Computed values

r2SCAN run on BaCd (110) (space group Pm-3m), film 8.8 angstroms in thickness finished: density of states N(E) averaged over approximately EF ± 0.2 eV = 0.950 states/eV per atom
LDA run on Sc₂SnN (11-20) (space group P6₃/mmc), film 8.2 angstroms in thickness finished: density of states N(E) averaged over approximately EF ± 0.2 eV = 0.615 states/eV per atom
r2SCAN run on KRh2As2 (space group I4/mmm), (101) surface, 11.4 Å film finished: density of states N(E) averaged over approximately EF ± 0.2 eV = 0.436 states/eV per atom
LDA run on CaIn₂Ir₄Ge₄, thin film exposing the (001) face, film thickness ~13 Å, plane indexed on the ordered lattice, Sn replacing the outermost Ge atoms finished: density of states N(E) averaged over approximately EF ± 0.2 eV = 0.420 states/eV per atom
HSE06 run on Mn₂Ga₅ (100) (space group P4/mbm), film 13.0 angstroms in thickness finished: density of states N(E) averaged over approximately EF ± 0.2 eV = 0.358 states/eV per atom, spin polarization P close to the Fermi level = -19.34 %, maximum local spin moment = 4.054 Bohr magnetons
HISS+SOC run on HfTiMoNi (110) (space group P4mm), film 4.5 angstroms in thickness (remark: doubtful) finished: density of states N(E) averaged over approximately EF ± 0.2 eV = 0.634 states/eV per atom
PBEsol run on AgAl₆ (11-20) (space group R-3m), film 4.3 angstroms in thickness finished: density of states N(E) averaged over approximately EF ± 0.2 eV = 0.476 states/eV per atom
WC run on Co₅NiGa₆ (010) (space group Cmmm), film 18.1 angstroms in thickness finished: density of states N(E) averaged over approximately EF ± 0.2 eV = 0.629 states/eV per atom, spin polarization P close to the Fermi level = 6.44 %, maximum local spin moment = 0.163 Bohr magnetons
PBEsol run on ScZrRu₂ (space group Fm-3m) finished: density of states N(E) averaged over approximately EF ± 0.2 eV = 0.418 states/eV per atom, mean magnitude of the group velocity on the Fermi surface = 6.757 10⁵ m/s
LDA run on ZnSnSbBi (11-20) (space group R3m), film 6.8 angstroms in thickness finished: density of states N(E) averaged over approximately EF ± 0.2 eV = 0.588 states/eV per atom
PBEsol run on BaRuRhP₂ (100) (space group I-4m2), film 4.0 angstroms in thickness (remark: doubtful) finished: density of states N(E) averaged over approximately EF ± 0.2 eV = 0.661 states/eV per atom
r2SCAN run on CoCr₂Te₄, thin film exposing the (001) face, film thickness ~12 Å, plane indexed on the ordered lattice, Se replacing the outermost Te atoms finished: density of states N(E) averaged over approximately EF ± 0.2 eV = 0.383 states/eV per atom, spin polarization P close to the Fermi level = 82.65 %, maximum local spin moment = 3.480 Bohr magnetons
HSE06 run on TaNbWSi₆ (100) (space group Fmm2), film 4.6 angstroms in thickness finished: density of states N(E) averaged over approximately EF ± 0.2 eV = 0.489 states/eV per atom
BEEF-vdW run on Co₅Cu₂ (100) (space group Immm), film 6.2 angstroms in thickness finished: density of states N(E) averaged over approximately EF ± 0.2 eV = 1.067 states/eV per atom, maximum local spin moment = 1.875 Bohr magnetons
r2SCAN run on FePd₂Cu (110) (space group P4/mmm), film 7.7 angstroms in thickness finished: density of states N(E) averaged over approximately EF ± 0.2 eV = 0.636 states/eV per atom, maximum local spin moment = 3.431 Bohr magnetons
PBEsol run on La₂RhPtP₂ (space group P-6m2) finished: density of states N(E) averaged over approximately EF ± 0.2 eV = 0.352 states/eV per atom, G_VRH = 44.65 GPa, VRH Young's modulus = 119.9 GPa, elastic modulus C11 = 218.1 GPa, elastic modulus C12 = 139.0 GPa, elastic modulus C13 = 75.71 GPa
HSE12 run on CaPd₂Sn (10-10) (space group P6₃/mmc), film 11.8 angstroms in thickness finished: density of states N(E) averaged over approximately EF ± 0.2 eV = 0.396 states/eV per atom
HISS+SOC run on WCr (001) (space group Imma), film 17.0 angstroms in thickness finished: density of states N(E) averaged over approximately EF ± 0.2 eV = 0.369 states/eV per atom
PBEsol run on Ta₅Rh₄Pd (101) (space group P4/mmm), film 8.4 angstroms in thickness finished: density of states N(E) averaged over approximately EF ± 0.2 eV = 0.859 states/eV per atom
LDA run on CdSn4Se5, (001) film, about 15 Å thick ({100} on the underlying cubic axes) finished: density of states N(E) averaged over approximately EF ± 0.2 eV = 0.150 states/eV per atom
PBEsol run on BaRh₂In₅, thin film exposing the (010) face, film thickness ~8 Å, plane indexed on the ordered lattice, Mg replacing the outermost In atoms (remark: doubtful) finished: density of states N(E) averaged over approximately EF ± 0.2 eV = 0.638 states/eV per atom
r2SCAN run on LaPd₇As₂ (100) (space group I4/mmm), film 6.2 angstroms in thickness finished: density of states N(E) averaged over approximately EF ± 0.2 eV = 0.446 states/eV per atom
AM05 run on Zr₂NbBi (space group P4/mmm) finished: density of states N(E) averaged over approximately EF ± 0.2 eV = 0.666 states/eV per atom, mean magnitude of the group velocity on the Fermi surface = 4.064 10⁵ m/s
r2SCAN run on ZrAuGe2 (space group P4/nmm) finished: density of states N(E) averaged over approximately EF ± 0.2 eV = 0.376 states/eV per atom